DFT results

Compound	Symmetry	System	Method	Remark	Result
ScGaAl2N4	Pm	Pm order with 62% unlike pairs	hybrid DFT (HSE06)	-	energy difference ΔE with respect to the Pm arrangement having 46% dissimilar-atom pairs -17.27 meV/atom
C18H8N4O2	C2/m	+2% uniaxial strain along [100], other dimensions held	DD-PBE0	-	calculated band-gap energy 3.8 eV
Hg2MgTe5Zn2	C2221	-	hybrid DFT (HSE06)	-	a-axis lattice constant 6.379 Å; lattice constant b 31.86 Å; lattice parameter c 6.378 Å; D_calc 6.120 g/cm³; average nearest-neighbor distance 2.730 Å
CS2	P42/mnm	-	r2SCAN+D3(BJ)	-	volume per atom 27 A^3/atom
Ir4Pd3V	I4/mmm	on the lattice of VIr4Ni3	BLYP	-	mean density of states in a window of roughly ±0.2 eV centred on EF 0.784 states/eV per atom
Co2Ge3Hf3Mo	Amm2	-	TASK	-	mean density of states in a window of roughly ±0.2 eV centred on EF 0.464 states/eV per atom
Ga2In2PSb3	P3m1	-0.8% biaxial strain in the (0001) plane	optPBE-vdW	-	elastic strain energy 1.149 meV/atom; mean in-plane stress (negative in compression) -0.710 GPa
AuCrPd6	P4/mmm	-	MACE-MPA-0 (machine-learned potential)	not the ground state	lowest Γ-point phonon frequency excluding acoustic modes (imaginary reported as negative) 84.54 cm⁻¹
BCo6Zr2	Fm-3m	-	SevenNet-0 (machine-learned potential)	without LO-TO splitting	highest Γ-point phonon frequency 540 cm⁻¹
Cu6NiRh4Ru	P-1	-	DFT-PBEsol	-	volume per atom 12 A^3/atom
RuRh2Ga3	P4/mmm	-	DFT (LDA)	-	mean density of states in a window of roughly ±0.2 eV centred on EF 0.310 states/eV per atom
As3In5S3	Pmm2	+2.4% biaxial strain in the (010) plane	DFT (r2SCAN)	-	volume per atom 30 A^3/atom